Computed values

Sc2GaP in Cmcm, +1% biaxial strain in the (001) plane
functional: MACE-MPA-0 (machine-learned potential)
average volume per atom: 20 Å³/atom

AlCu3Ga2O6 in C2/m, monoclinic
functional: MS-PBEl
calculated energy gap: 1.3 eV

BrCl3CsMgRb in I4mm, tetragonal, biaxial ε∥ = +2%, (001) plane
functional: SCAN+rVV10
E_strained − E_unstrained: 3.353 meV atom⁻¹
mean in-plane stress σ∥ (positive = tensile): 0.933 GPa

Au5Fe in Cmmm, orthorhombic
functional: PBEsol
formation enthalpy: 0.1 eV per atom

Ti5WGa2 in I4/mmm
functional: LDA (VWN)
remark: doubtful: the average over energy may be far from the value at the Fermi level itself, and can even change the other way
D(E) averaged from about 0.2 eV below to about 0.2 eV above EF: 1.221 states/eV per atom

F8InPt2 in C2/m, monoclinic
functional: r2SCAN
a-axis length: 8.441 Å
b-axis lattice constant: 6.956 Å
cell parameter along the c axis: 5.797 Å
volumetric mass density: 6.505 g/cm^3
mean nearest-neighbor separation: 1.979 Å
interaxial angle β in the conventional cell: 99.82 deg

VPtGa in F-43m
functional: PBEsol
bulk elastic modulus: 176 GPa

GeHg2P4Sn in I-4, tetragonal
functional: HSE06
average volume per atom: 24 Å³/atom

Au5Se in P-62m, hexagonal
functional: r2SCAN
D(E) averaged from about 0.2 eV below to about 0.2 eV above EF: 0.155 states/eV per atom
isotropically averaged Drude plasma energy: 3.846 eV
ab-plane unscreened plasma frequency: 2.914 eV
Drude plasma energy ħω_p along the c axis: 5.234 eV
product of resistivity and electron mean free path, averaged over directions: 27.84 10⁻¹⁶ Ω m²
ab-plane ρ × λ: 49.17 10⁻¹⁶ Ω m²

Al3NiTa2 in P63/mmc, hexagonal, at 20 gigapascals
functional: r²SCAN+rVV10
D(E) averaged from about 0.4 eV below to about 0.4 eV above EF: 0.362 states/eV per atom

Ge2SeTe in R3m, rhombohedral, biaxial ε∥ = +1%, (0001) plane
functional: r²SCAN+rVV10
average volume per atom: 27 Å³/atom

CoPSe in P213, cubic
functional: PBEsol+U
average ε∞: 19.77
directionally averaged long-wavelength refractive index: 4.446
double refraction (ne − no): 0.000